Simulation summary

[r2SCAN] rhombohedral cesium thallium indium fluoride CsTl2In3F12 (R-3m, No. 166): hole eff. mass (ab plane) = 20 m0
[r2SCAN] orthorhombic AlSbO4 (Cmmm, No. 65): mh* along a = 1.1 m0, m*h,b = 1.5 m0, c-axis hole mass mh,c = 1.8 m0
[r2SCAN] SrGaTaO5 (C2/c): hole effective mass along [101] = 2.1 m0, hole mass 4° off [10−1] = 2.9 m0, m*h,b = 8.3 m0
[r2SCAN+U] tetragonal SnMnGeO6 (P4_2nm, No. 102): hole eff. mass (ab plane) = 1.4 m0, c-axis hole mass mh,c = 1.9 m0